Computed values

Task: estimate the r2SCAN result for an O atom (bonded to 2 In, 1 Ga and 1 Zn; 2.61 Å from the defect) at an O vacancy holding one H (charge -1; as H on metal; the missing O was bonded to 3 In and 1 Ga; nearest metals In at 1.6 Å, In at 1.8 Å, In at 2.2 Å, Zn at 3.5 Å and Ga at 3.6 Å) in InGaZnO4 in the amorphous state (remark: such values missed their lab check; a learned potential made the glass; metals trap two of the electrons, and in HSE06 such forms are almost never as stable as charge +1).
Answer: ¹⁷O quadrupole coupling constant (C_Q) -0.99 MHz and asymmetry parameter η of the electric field gradient tensor 0.67